When Nb2TiVO8 (Cmmm) is calculated with r2SCAN, the cell length a is 6.581 Å, the cell length b is 6.679 Å, the unit-cell edge length c is 6.063 Å, the ρ_calc is 5.142 g/cm^3, the ⟨dNN⟩ is 1.984 Å and the average distance from O to its 3 nearest neighbors is 2.005 Å.